Compound; System; Method; Remark; Result
SiMe4 adsorbed on bare Si0.5Ge0.5(100), with buckled dimers (p(2×2)); coverage 0.82 per nm², intact; rev-vdW-DF2//r2SCAN+rVV10; "the same calculation in r2SCAN+rVV10 missed its lab check; one random arrangement of the alloy"; E_ads (negative for stable adsorption) -0.45 eV
IrF6 on the (111) surface of iridium; -; r2SCAN+rVV10//rev-vdW-DF2; the same calculation in rev-vdW-DF2 missed its lab check; "adsorption energy (negative values indicate binding) -2.91 eV; ΔE_f (vs. Ir(s), HF(g), H2(g)) 2.99 eV"